| compound | system | method | remark | quadrupole coupling C_Q of ⁶⁷Zn [MHz] | field-gradient asymmetry η |
|---|---|---|---|---|---|
| melt-quenched amorphous InGaZnO₄ (quench rate 270 K/ps) | Zn atom (bonded to 4 O; to 5 O without the defect; 2.57 Å from the defect) at interstitial H (charge -1; as a hydroxyl; nearest metals Ga at 2.4 Å, In at 2.5 Å, Zn at 2.6 Å, In at 2.7 Å and Zn at 2.7 Å) | DFT (r2SCAN) | such values missed their lab check; a learned potential made the glass; it may ionize in a larger cell; metals trap two of the electrons, and in HSE06 such forms are almost never as stable as charge +1; includes a lasting rearrangement of the glass | 37.6 | 0.21 |